| formula | symmetry | system | functional | remark | result |
|---|---|---|---|---|---|
| gaseous SiMeBr | - | name: bromo(methyl)silicon | ωB97M-V//ωB97X-D3(BJ) | not checked against measurements | vertical ionization energy 8.88 eV; AIE 8.48 eV; vertical EA 0.68 eV; adiabatic electron affinity 0.88 eV; vertical detachment energy of the anion 1.03 eV |
| the gas-phase dissociation Me2NNH2 → CH3N(CH2)NH2 + H | - | parent molecule: 1,1-dimethylhydrazine | ωB97M-V//ωB97X-D3(BJ) | not checked against measurements | 0 K bond dissociation energy 3.90 eV |
| oxygen vacancy (V_O) in amorphous gallium zinc oxide with Ga:Zn = 1:5 | - | site-averaged | DD-PBE0 | a learned potential made the glass; not checked against measurements; in r2SCAN it would probably ionise first at most sites; a larger cell would probably lower r2SCAN's barrier at most sites | minimum single-hop barrier for vacancy migration, q = 0 1.77 eV |
| 6-atom copper nucleus on the surface of monolayer WSe2 | - | unreacted with the surface | r2SCAN+rVV10 | this method missed its lab check | energy of the heaped or upright form less the flat-lying form -0.21 eV |
| surface reaction CHCO_ads → CH_ads + CO_ads over W(110) | - | - | harmonic transition-state theory on RPBE//rev-vdW-DF2 | - | base-10 logarithm of the forward reaction rate constant in s⁻¹ at 200 °C 4.7; base-10 logarithm of the forward reaction rate constant in s⁻¹ at 300 °C 6.2; base-10 logarithm of the forward reaction rate constant in s⁻¹ at 400 °C 7.3; base-10 logarithm of the per-site reverse rate constant in s⁻¹ at 300 °C and unit coverages 1.8 |
| perovskite CaTiO3 with 1 Al for Ti and 1 interstitial H in 8 formula units | - | lowest arrangement found, stress-free, space group P1, pseudocubic axes a ≤ b ≤ c | LDA | not checked against measurements; the cell is polar, so this may be a frozen ferroelectric's response; includes local shifts around the defects | ionic polarisation (point-charge model, formal valences) 4.9 μC/cm2 |
| Cl_O in a-Ga2O3 | - | charge -1, as a chloride ion, with two electrons trapped near it, with Cl bonded to Ga at 2.20 Å, Ga at 2.38 Å, Ga at 2.50 Å, Ga at 2.52 Å | r²SCAN | a learned potential made the glass | maximum harmonic wavenumber ν̃_max of the defect atoms, host held fixed 373 cm⁻¹; atoms-in-molecules (AIM) charge on that chlorine atom -0.64 e |
| amorphous SiO2 with 4.1 OH per nm² | - | SiH3(NSi2H6) adsorbed, 1.45 nm² cell | transition-state theory on ωB97M-V//r2SCAN+rVV10 | not checked against measurements; one patch of a glass that a learned potential made; the slab has a lower form | Ea(molecular desorption, 250 °C) in the Arrhenius rate law 0.66 eV; log10 of the rate coefficient for molecular desorption in s⁻¹ at 150 °C 9.4; log10 of the rate coefficient for molecular desorption in s⁻¹ at 250 °C 11.0; log10 of the rate coefficient for molecular desorption in s⁻¹ at 350 °C 12.0; log10 of the rate coefficient for molecular desorption in s⁻¹ at 450 °C 12.7 |
| breakdown of CCHC(CC)CHCHCC* into CCHCCHCHCC* and C2* on an Ru(0001) surface carrying a preadsorbed O layer of 7.9 atoms per nm² | - | 1.02 nm² of surface per periodic cell | RPBE//rev-vdW-DF2 | not checked against measurements; the layer rearranges into a higher form than its reference, and a lower one may exist | surface reaction energy ΔE, each adsorbate in its own cell 0.83 eV |
| F solute at a symmetric Σ11 (113)/[1-10] tilt boundary in BCC Mo | - | interstitial, 3.04 solute atoms/nm² | r2SCAN + Landauer transport | this method missed its lab check on pure metals' clean boundaries; the solute changed the boundary's structure; may not be converged | solute-induced increase in specific grain boundary resistance 0.201 fΩ m²; specific resistance 1.06 fΩ m²; 1 − T̄ (T̄ = mean electron transmission probability) 56.4 %; area-normalized Landauer conductance 0.5324 ×10¹⁵ S/m² |
| zinc-blende-type Al0.67Sc0.33N alloyed with B at a cation fraction of 4.17% | - | cell and ions relaxed to zero stress, single Al30Sc16B2N48 SQS cell | HSE06 on r2SCAN+rVV10 geometries | not checked against measurements | VBO vs. wurtzite phase, anion-site alignment -0.44 eV; conduction-band offset relative to the wurtzite phase, aligned at the anions -0.54 eV |
| amorphous-phase AlOF | - | reaction Al(Me2amd)3* → Al vacancy + Al(Me2amd)3(g) (Me2amd = N,N'-dimethylacetamidinate) at a top Al atom (originally bonded to 4 F and 2 O), reconstructed surface, 1.39 nm² cell | rev-vdW-DF2//r2SCAN+rVV10 | not checked against measurements; a state may be metastable; one site of one small amorphous model | energy required for desorption of the etch product 3.18 eV |
| clean (100) surface of TiN | - | MoCl5 adsorbed on a full inhibitor layer of CF3COOH (bound by CF3COOH → C2O2F3* + ½ H2; 5.6 per nm²), cell footprint 1.78 nm² | r2SCAN+rVV10 | not checked against measurements | energy of molecular adsorption, with negative values meaning bound -0.37 eV |
| amorphous Si3N4 with 4.3×10¹⁴ cm⁻² NH2 and 4.3×10¹⁴ cm⁻² NH | - | reaction N-H* + Hf(MeCp)2Me(OMe) → N-Hf(MeCp)2Me* + MeOH (Hf(MeCp)2Me(OMe) = methoxo(methyl)bis(methylcyclopentadienyl)hafnium), cell footprint 1.16 nm² | r2SCAN+rVV10 | its edge-sharing tetrahedra may be unusually reactive; one patch of a glass that a learned potential made; the slab has a lower form | r(Hf–N) for the bond formed, product structure 2.09 Å |
| zinc(II) oxide (ZnO) | #186 | Ag replacing Zn at the I1 fault, (0001) plane,, charge state -1 | r²SCAN | not checked against measurements | dopant segregation energy at the site closest to the fault plane, taken from the side of the polar fault with the lower dopant energy, negative values meaning segregation is favored -0.002 eV; dopant segregation energy at the most favorable site near the fault, taken from the side of the polar fault with the lower dopant energy, negative values meaning segregation is favored -0.010 eV |
| scandium (Sc) | #194 | (0001) I2 intrinsic stacking fault | LDA on r2SCAN geometries | not checked against measurements | planar fault energy 148 mJ/m² |